DFT results

formula & space group & system & method & remark & result \\
\hline
α-quartz SiO$_{2}$ & - & point defect $\mathrm{Au_{Si}}$, charge -2, spin 1/2, about C1 symmetry, nucleus: O with 1 Si at 1.57 Å and 1 Au at 1.97 Å, 1.97 Å from the atom with the most spin, the lower in isotropic coupling's size of 2 such & HSE06 & - & site-projected net spin of p character (PAW sphere) 0.041 electrons \\
amorphous form of MoN & - & non-spin-polarized DFT & r2SCAN & a learned potential made the glass & mean QTAIM (Bader) charge of Mo 1.40 e; mean QTAIM (Bader) charge of N -1.40 e \\
Al-doped polar orthorhombic HfO$_{2}$ (Pca2₁) with Al on 6.25% of cation sites and charge-compensating vacancies on 1.56% of O sites & - & (111)-oriented film at -2% epitaxial strain, biaxial, one Hf$_{30}$Al$_{2}$O$_{63}$ special quasirandom structure, uniform switching through the Pbcm phase, oxygen ions passing through the cation planes & LDA & not checked against measurements; the polar phase is strongly distorted & polarization reversal barrier 132.3 meV per formula unit; energy of the switched state relative to the initial state, with the dopant sites unchanged 9.8 meV per formula unit; c-axis spontaneous polarization, half the polarization change on switching 77.6 μC cm⁻² \\
amorphous In-Zn oxide (In:Zn = 1:5) & - & Zn atom (bonded to 4 O; 3.62 Å from the defect) at an O vacancy holding one H (charge +1; as H on metal; the missing O was bonded to 1 In and 4 Zn; nearest metals Zn at 1.8 Å, Zn at 2.2 Å, In at 2.2 Å, Zn at 2.6 Å and Zn at 2.7 Å) & r2SCAN & such values missed their lab check; a learned potential made the glass & ⁶⁷Zn NQCC (C_Q) -22.7 MHz; EFG asymmetry parameter η 0.54 \\
isolated Rh adatom at an In-alloyed B-type step edge on Rh(111) (In in alternate edge sites) & - & - & transition-state theory on PBEsol & the same calculation in r2SCAN+rVV10 missed its lab check on barriers; the adatom is metastable, as it's lower once it enters or rearranges the surface; the added element's arrangement is assumed & single-path hop rate of a step-attached adatom along the step foot at 25 °C 1.4 s⁻¹; single-path hop rate of a step-attached adatom along the step foot at 100 °C 390 s⁻¹; single-path hop rate of a step-attached adatom along the step foot at 250 °C 240000 s⁻¹; single-path hop rate of a step-attached adatom along the step foot at 400 °C 8.6e+06 s⁻¹ \\
InGaZnO4 & P2/m & Ga on In's site, Ga and Zn ordered in rows, charge 0, on the In site with 6 O at 2.17 to 2.23 Å & r2SCAN & - & average partial charge from Bader analysis of 2 zinc atoms 3.5 Å away from the defect center 1.33 e; Bader charge on a single O atom at 4.0 Å from the defect centre -1.30 e \\
hydroxylated m-HfO$_{2}$($\bar{1}$11) with terminal and bridging OH coverages of 2.3 and 2.3 nm⁻² & - & surface Hf atom (bonded to 5 O, and to O of the adsorbate; 1.5 Å below the adsorbate-free surface's top heavy atom) beside intact adsorbed butanal, θ = 0.76 nm⁻² & HSE06 ΔSCF on r²SCAN+rVV10 geometries & its lab check passed, but had no case like this; a bond of the surface opens; less sure for a transition metal in a compound & Hf 4f7/2 relative binding energy (substrate line set to zero) -0.12 eV \\
diamond cubic Si & Fd$\bar{3}$m, No. 227 & ($\mathrm{N_{Si}}$ + $\mathrm{O_{i}}$) complex, charge 0, spin 1/2, about C1 symmetry, nucleus: Si with 4 Si at 2.35 to 2.36 Å, 3.74 Å from the atom with the most spin & r²SCAN on HSE06 geometries & - & site spin magnetisation (Voronoi-cell integration) 0.036 electrons \\